DD-PBE0 on HSE06 geometries gives silicon-site iridium in 4H-SiC (4H polytype, charge -2, spin 3/2, on the hexagonal site of Si, about C3v symmetry, nucleus: C with 4 Si at 1.86 to 1.91 Å, 4.77 Å from the atom with the most spin, mean of 6 alike) an isotropic ¹³C hyperfine coupling constant of 8.29 MHz, a dipolar part of the ¹³C hyperfine interaction, (A∥ − A_iso)/2 of 0.84 MHz and a spin-up minus spin-down electron count in the atom's Voronoi cell of 0.023 electrons.
r²SCAN on HSE06 geometries gives the beryllium–carbon complex (Be_C–Cᵢ) in C (Fd-3m, cubic) (charge -1, spin 1/2, about C1 symmetry, nucleus: C with 3 C at 1.51 to 1.53 Å and 1 Be at 1.65 Å, 2.25 Å from the atom with the most spin) (remark: this charge is never the stable one; in a test radical the isotropic part was over 25% off the all-electron value) an isotropic ¹³C hyperfine coupling constant of 56.3 MHz and a dipolar part of the ¹³C hyperfine interaction, (A∥ − A_iso)/2 of 6.76 MHz.